Calculated properties

gaseous Sb2, name: diantimony by binary-encounter-Bethe (BEB) theory on G0W0 levels//ωB97X-D3(BJ) (remark: this method missed its lab check) => maximum total electron ionization cross section σ_max 11.4 Å²
single In atom adsorbed on the bare (-111) surface of monoclinic ZrO2 by r2SCAN+rVV10 (remark: this method missed its lab check on barriers) => hopping barrier along the easiest diffusion direction 0.376 eV, ΔE_hop, second easiest direction 0.456 eV
V_N–2H complex near the interface of Si3N4 on the polar GaN faces, Si3N4/GaN interface #1 (Ga-polar, (0001)), 5.1 Å on the amorphous Si3N4 side by HSE06 (remark: one site in one model; the passivant doesn't stay bonded at the defect) => net spin magnetic moment in charge state +2 1 μB, maximum Hirshfeld spin moment on a single atom (Si), charge state +2 0.53 μB
V2AlC (vanadium aluminum carbide) (P6_3/mmc), Ga_V defect by RPBE on r2SCAN geometries (remark: not checked against measurements) => heat of solution of gallium (references: bulk Ga and bulk V) 2.87 eV